DFT results

According to DFT-LDA, scandium-doped Hf₀.₅Zr₀.₅O₂, antipolar orthorhombic phase (Pbca), 6.25% of cation sites doped, 1.56% of oxygen sites vacant as compensation (coherent with the (111) plane of the polar phase at 0% biaxial strain, in its own most stable orientation, one SQS supercell (Hf₁₅Zr₁₅Sc₂O₆₃)) (remark: not checked against measurements) has a pseudocubic short-axis length of 4.972 Å, a pseudocubic lattice parameter bpc, with apc ≤ bpc ≤ cpc of 5.035 Å and a longest pseudocubic axis of 5.182 Å. At the HSE06 (partly with r2SCAN force constants) + T-matrix and Boltzmann transport level, P at the Hf position in monoclinic hafnium oxide (+1 charge state, P relaxed off-center, excluding scattering by free carriers, orientationally averaged) (remark: the same calculation in r2SCAN missed its lab check on dopants that give free carriers; the defect's scattering is probably a little low; the host's anharmonic force constants fit less well than usual) shows a lattice thermal conductivity at room temperature for a defect concentration of 1 × 10¹⁷ cm⁻³ of 13.0 W/m-K, a phononic thermal conductivity at room temperature with 1 × 10¹⁸ defects per cubic centimeter of 13.0 W/m-K, a 300 K lattice thermal conductivity at a defect density of 1E19 cm-3 of 12.2 W/m-K, a phononic thermal conductivity at room temperature with 1 × 10²⁰ defects per cubic centimeter of 8.70 W/m-K and a phonon thermal conductivity at room temperature and a defect density of 1 × 10²¹ cm⁻³ of 3.92 W/m-K. At the B2GP-PLYP-D3(BJ)//ωB97X-D3(BJ) level, the gas-phase dissociative electron attachment e⁻ + Ta(O)Me2 → TaMe2⁻ + O (remark: not checked against measurements; a ground state's spin is unsure; spin-contaminated) shows a thermochemical threshold at 0 K of 8.03 eV. According to r2SCAN+rVV10, SrGeO₃ (perovskite) (stress-free, space group Pm-3m, pseudocubic axes a ≤ b ≤ c) (remark: not checked against measurements; its symmetry isn't settled) has an average bond angle at the anions bridging octahedra of 180.0 °. According to B2GP-PLYP-D3(BJ)//ωB97X-D3(BJ), Re(OH)⁻ formation through loss of neutral OH in DEA to gaseous Re(OH)₂ (remark: not checked against measurements; includes a large, rough spin-orbit shift; a ground state's spin is unsure) has a thermochemical threshold at 0 K of 3.91 eV. At the r2SCAN+rVV10 level, the reaction MoCl5 → MoCl4* + Cl* at a full inhibitor layer of acetylacetone (enol) (bound by Hacac → C5H7O2* + H*; 2.6 per nm²) on bare C54 TiSi₂(001) surface (1.57 nm² periodic slab model) (remark: not checked against measurements; an unconfirmed saddle; the adsorbed precursor is ionized, so this holds only at about one per cell; the inhibitors move aside, over an unknown barrier; the slab has a lower form) shows an activation energy from the adsorbed state of 0.05 eV. According to DFT-LDA, polar orthorhombic ZrO₂ (space group Pca2_1) with compensating V_O on 1.56% of O sites and Y on 6.25% of cation sites, the dopants filling adjacent cation planes normal to the b axis in turn (σ = 0, Zr₃₀Y₂O₆₃ simulation cell, monodomain, direction 1 = longest axis, direction 3 = +P defined from the fluorite structure) (remark: not checked against measurements) has a piezoelectric coefficient e33 of -1.87 C m⁻², a piezoelectric coefficient e31 of -0.88 C m⁻², a piezoelectric coefficient e32 of -1.77 C m⁻², a piezoelectric coefficient e15 of -0.10 C m⁻² and a piezoelectric coefficient e24 of 0.77 C m⁻². According to r2SCAN+rVV10//rev-vdW-DF2, the CH₃N(C)CH₃ adsorbate on Cu(111) (remark: the same calculation in rev-vdW-DF2 missed its lab check) has a ΔEf (vs. CH₄(g), NH₃(g), H₂(g)) of 3.91 eV.